DFT results

With HSE06, we obtain for the (010) surface of orthorhombic Ti2N2O [No. 36] (slab thickness = 9.0 Å) a calculated lowest direct band-gap energy E_dir of 3.311 eV.

With r2SCAN, we obtain for the (100) surface of tetragonal cesium potassium sulfide (CsKS) [No. 129] (slab thickness = 10.1 Å) a calculated lowest direct band-gap energy E_dir of 2.264 eV.

Calculations on the (10-10) surface of hexagonal silver aluminium oxide [No. 194] (slab thickness = 5.0 Å) with HSE06 yield a calculated lowest direct band-gap energy E_dir of 4.055 eV.

Calculations on a nanosheet of monoclinic Sc2Sb2Se3Te3 [No. 8] (2-layer slab) with rVV10 (remark: doubtful: the gap is so narrow that the bands may be crossed or inverted) yield a calculated lowest direct band-gap energy E_dir of 0.039 eV.